formula	symmetry	method	result
monoclinic nickel palladium gold oxide NiPdAu2O4	C2/m	r2SCAN+U	⟨V_Bader⟩(Ni) 8.7 Å³; ⟨V_Bader⟩(Pd) 11.2 Å³; ⟨V_Bader⟩(Au) 19.4 Å³; ⟨V_Bader⟩(O) 10.3 Å³
orthorhombic barium lanthanum silicide Ba5LaSi6	Pnma	r2SCAN	⟨V_Bader⟩(Ba) 33.5 Å³; ⟨V_Bader⟩(La) 23.6 Å³; ⟨V_Bader⟩(Si) 31.9 Å³
cubic strontium manganese germanide Sr3Mn4Ge4	I-43m	r2SCAN	⟨V_Bader⟩(Sr) 20.4 Å³; ⟨V_Bader⟩(Mn) 15.4 Å³; ⟨V_Bader⟩(Ge) 31.5 Å³
tetragonal cobalt gallium germanide Co5Ga4Ge	P4/mmm	r2SCAN	⟨V_Bader⟩(Co) 11.7 Å³; ⟨V_Bader⟩(Ga) 11.5 Å³; ⟨V_Bader⟩(Ge) 12.7 Å³